Computed values

Cr3K2S4 (Cm); r²SCAN; crystal density 2.79 g/cm^3; E_compound − E_competing phases 56 meV/atom; atomisation energy per atom 3.73 eV atom⁻¹
Sn2PbF6 (P-1); r2SCAN+rVV10; crystal density 6.18 g/cm^3; E_compound − E_competing phases 24 meV/atom; atomisation energy per atom 4.18 eV atom⁻¹
Pt3Y7 (P6_3mc); r²SCAN; crystal density 7.44 g/cm^3; E_compound − E_competing phases 15 meV/atom; atomisation energy per atom 5.47 eV atom⁻¹; Fermi-level density of states 1.13 per eV per atom
TlBF4 (Pnma); r²SCAN; crystal density 5.24 g/cm^3; E_compound − E_competing phases -147 meV/atom; atomisation energy per atom 4.80 eV atom⁻¹
KCrF2 (I4/mcm); r2SCAN+U; crystal density 3.16 g/cm^3; E_compound − E_competing phases 396 meV/atom
Li3K4As7Te7O42 (P3); r²SCAN; crystal density 4.17 g/cm^3; E_compound − E_competing phases 22 meV/atom; atomisation energy per atom 3.97 eV atom⁻¹
Fe2LiNaO4 (Imma); r2SCAN+U; crystal density 4.32 g/cm^3; E_compound − E_competing phases 46 meV/atom
ZrMgCaO4 (Pmc2_1); r²SCAN; crystal density 4.46 g/cm^3; E_compound − E_competing phases 80 meV/atom; atomisation energy per atom 6.32 eV atom⁻¹
Ni3Na5F18 (C2); r2SCAN+U; crystal density 3.09 g/cm^3; E_compound − E_competing phases 32 meV/atom; Fermi-level density of states 0.49 per eV per atom
Ba2AsI (R-3m); r2SCAN+rVV10; crystal density 4.80 g/cm^3; E_compound − E_competing phases -69 meV/atom; atomisation energy per atom 4.00 eV atom⁻¹
FeMnRbS3 (C2/m); r²SCAN; crystal density 3.23 g/cm^3; E_compound − E_competing phases 38 meV/atom; atomisation energy per atom 3.96 eV atom⁻¹
MnGeO4 (I41md); r²SCAN; crystal density 5.73 g/cm^3; E_compound − E_competing phases 6 meV/atom; atomisation energy per atom 4.98 eV atom⁻¹